Task: estimate the r2SCAN+rVV10 result for the (111) surface of CaIn2Se4 in Pnma.
Answer: surface formation energy 0.62 J/m^2

Q: What does r²SCAN give for EuFGa3Nb12O35 in P1, #1 (remark: the magnetic order is undecided)?
A: The net spin moment is 0.13 μB/atom.

Q: What does r2SCAN+rVV10 give for Al2As2Ba2La8O3 in I4/mmm, #139?
A: The shear modulus is 32 GPa and the Young's modulus is 83 GPa.

Task: estimate the r²SCAN result for CrNb4V2SiO20 in P2.
Answer: net spin moment 0.00 μB/atom